Simulation summary

crystal & case & functional & remark & quadrupole coupling C_Q of ¹⁷O [MHz] \\
\hline
amorphous oxide of In and Ga in the atomic ratio 2:1 & O atom (bonded to 3 In and 1 Ga; 3.01 Å from the defect) at an O vacancy holding two H (charge +2; as one H on metal and a hydroxyl; the missing O was bonded to 3 In and 1 Ga; nearest metals In at 2.1 Å, Ga at 2.1 Å, In at 2.4 Å, In at 2.6 Å and In at 3.3 Å) & LAK on r2SCAN geometries & such values missed their lab check; a learned potential made the glass & 2.33 \\